derived from AMSET without the carriers' screening of phonons (r2SCAN's bands fitted to HSE06's, with spin-orbit coupling), and from the phonons' Boltzmann equation (r2SCAN) run on rhombohedral Ca3La7Ce3N13 in R3, temperature: 300 finished: ZT_max (n-type, T = 600 K, κph scaled from 300 K) = 0.55
r2SCAN+U run on gillespite I (BaFeSi4O10) finished: compression modulus = 89 GPa [observed: bulk modulus 62 GPa (gillespite I (tetragonal), single crystal, isothermal, static compression)]